| compound | symmetry | system | method | remark | result |
|---|---|---|---|---|---|
| NiAgCu₂ | R3m | (112̄0) slab, slab thickness = 3.9 Å | r2SCAN | doubtful: it includes the strain energy of another functional's geometry | surface energy per unit area 1.5 J m-2 |
| BeCuSeTe | Cc | - | WC | - | computed band gap E_g 0.0 eV |
| HfCoSi | I4/mmm | (100) slab, slab thickness = 7.4 Å | PBEsol | - | average DOS within approximately ±0.2 eV of the Fermi level 0.717 states/eV per atom |
| Mg₂Zr₂Ti | I4/mmm | (110) slab, slab thickness = 8.5 Å | PET-MAD-S 1.6 (machine-learned potential) | - | surface energy per unit area 1.3 J m-2 |
| Ga₄Al₃P₃As₄ | R3m | - | mBEEF | doubtful: it includes the strain energy of another functional's geometry | formation energy -0.5 eV atom⁻¹ |
| Pt6AuCu5 | Immm | neutral Cu vacancy (site 2 of 3), 36-atom cell, from the pure elements | PBEsol | - | formation energy 1.6 eV |
| La₂YGaN | P4/mmm | neutral La vacancy defect, cell size N_atoms = 30 | AM05 | - | average DOS within approximately ±0.4 eV of the Fermi level 0.616 states/eV per atom |
| CsCaI₃ (cesium calcium iodide) | R3̄c | - | HSE06 | - | lattice constant a 8.791 Å; lattice constant c 21.08 Å |
| Sr₂Pd₃GaGe₄ | C222 | K at the Sr position, 1 in every 6 substituted | PBEsol | - | average DOS within approximately ±0.4 eV of the Fermi level 0.435 states/eV per atom |
| Al4Si2SeS | I-4 | - | HSE06 | - | formation energy -0.4 eV atom⁻¹ |
| Nb₃S₄ | P3̄m1 | nanosheet, 2 monolayers | vdW-DF3-opt2 | - | average DOS within approximately ±0.2 eV of the Fermi level 0.302 states/eV per atom |
| Cs2RbMnO4 | Imm2 | (100) surface, 12.5 Å film | HISS | - | E_vac − E_CBM 1.4 eV |
| Ni₃Si (trinickel silicide) | Pm3̄m | In at the Ni position, 1 in every 24 substituted | r²SCAN+rVV10 | - | average DOS within approximately ±0.4 eV of the Fermi level 0.492 states/eV per atom |
| Ba2HfTaO6 | Fm-3m | K substituting for Ba, 1 in 8 | r²SCAN+SOC | - | energy of substitution 0.6 eV |
| CeCoGe₃ | I4mm | (100) slab, slab thickness = 6.4 Å | PBEsol+SOC | - | magnetic moment per atom 0.1 μB/atom |
| Ca₂Zn₃Al | P6₃/mmc | - | HSE06 | doubtful: it includes the strain energy of another functional's geometry | formation energy -0.3 eV atom⁻¹ |